First-principles data

| formula | space group | method | density of states within about 0.2 eV of the Fermi energy [states/eV per atom] |
|---|---|---|---|
| Ti4InAlO2 | P-6m2 | GGA-PBE | 0.663 |